{"formula": "TaB2 (tantalum diboride)", "sg": "P6/mmm, no. 191", "case": "interstitial W atom", "xc": "PBEsol on r²SCAN geometries", "remark": "not checked against measurements; it pushes an atom of B off its site", "heat of solution of W from bulk tungsten [eV]": 10.43}
{"formula": "VN (vanadium nitride)", "sg": "P-6m2, no. 187", "case": "interstitial Ag atom", "xc": "optB86b-vdW on r²SCAN geometries", "remark": "not checked against measurements; it pushes an atom of V off its site", "heat of solution of Ag from bulk silver [eV]": 14.88}
{"formula": "ZrSi2 (zirconium disilicide)", "sg": "Cmcm, no. 63", "case": "Na substitutional on Si, the lowest of the inequivalent sites", "xc": "RPBE on r²SCAN geometries", "remark": "not checked against measurements", "heat of solution of sodium (references: bulk Na and bulk Si) [eV]": 1.91}
{"formula": "Ni2Si (dinickel silicide)", "sg": "Pnma, no. 62", "case": "Y substitutional on Si", "xc": "optB86b-vdW on r²SCAN geometries", "remark": "not checked against measurements", "heat of solution of yttrium (references: bulk Y and bulk Si) [eV]": 1.74}
{"formula": "one excess Rh atom in amorphous Si-rich silicon nitride (SiN) hydrogenated to 13 at.% H", "case": "charge 0, mean over cells' lowest sites", "xc": "r²SCAN+rVV10 on r²SCAN geometries", "remark": "not checked against measurements; the glass is a bond-switching model", "incorporation energy with respect to bulk Rh [eV]": 0.53, "formation energy with μ_Rh set to the energy of an isolated Rh atom [eV]": -5.25}
{"formula": "OsAl", "sg": "Pm-3m", "case": "Ca on Al's site, rich limits set by the pure elements or spontaneous vacancies, ignoring other compounds", "xc": "DFT (r2SCAN)", "remark": "not checked against measurements", "dissolution energy of Ca from bulk Ca (Os-rich) [eV]": 3.07, "dissolution energy of Ca from bulk Ca (Al-rich) [eV]": 3.96}
{"formula": "TaC", "sg": "Fm-3m", "case": "S trapped at a vacancy of Ta, S next to 5 Ta and 6 C, host C displaced off the lattice sites, including the vacancy's formation, S taken from H2S with release of H2, removed Ta referred to the pure element", "xc": "PBEsol on rescaled r²SCAN geometries", "remark": "not checked against measurements", "heat of solution without zero-point correction [eV]": 6.26, "dissolution energy with r2SCAN zero-point correction [eV]": 6.20}
{"formula": "MoSi2 (molybdenum disilicide)", "sg": "I4/mmm, no. 139", "case": "interstitial Cd atom", "xc": "DFT (r2SCAN)", "remark": "not checked against measurements; may not be converged with the cell's size; a lower, disordered structure isn't counted; it pushes an atom of Si off its site", "heat of solution of Cd from bulk cadmium [eV]": 7.32}